DFT results

* NaCdI<sub>3</sub> [R-3, No. 148], +2% (0001) biaxial strain: vdW-DF2 calculated minimum direct band gap 1.585 eV
* V<sub>8</sub>Ta [I4/mmm, No. 139], -0.75% (001) biaxial strain: DFT (r2SCAN) density of states within about 0.2 eV of the Fermi energy 1.543 states/eV per atom, strain-induced change in total energy 1.475 meV/atom, mean biaxial stress (tension positive) -2.133 GPa
* BPH5Br [Cmc21]: HSE06+D3 E<sub>onset</sub> (α = 10 μm⁻¹) 6.416 eV, reflectance R at λ = 589 nm 6.440 %, n at 589 nm 1.680, imaginary part of the refractive index at 589 nm 0.000, n at 193 nm 2.260, imaginary part of the refractive index at 193 nm 0.149
* Ba<sub>4</sub>CuAgSb<sub>2</sub>O<sub>8</sub> [I4/mmm, No. 139]: SOGGA density of states within about 0.4 eV of the Fermi energy 0.330 states/eV per atom
* Al<sub>2</sub>Te<sub>2</sub>S<sub>3</sub> [C2/m, No. 12]: HSE06+D3 (remark: doubtful: two programs disagree under rev-vdW-DF2) c lattice constant 9.115 Å
* CuZnGaSe<sub>3</sub> [Cm, No. 8], 57% unlike-species pairs, Cm ordering: PET-OMat-S (machine-learned potential) cell volume per atom 23.1 A^3/atom
* FeCo2Pt4Ni [P2/m], +0.5% biaxial strain in the (100) plane: DFT (r2SCAN) density of states within about 0.2 eV of the Fermi energy 0.758 states/eV per atom, near-E<sub>F</sub> spin polarization -62.34 %, maximum spin magnetic moment on a single atom 3.263 μ_B
* Fe<sub>2</sub>Co<sub>5</sub>Ni<sub>3</sub> [P3m1, No. 156]: DFT (r2SCAN) mass density 8.890 g/cm³, mean nearest-neighbor separation 2.469 Å, unit-cell parameter a 2.478 Å, c lattice constant 20.46 Å, mean Fe-site bond distance (CN = 12) 2.508 Å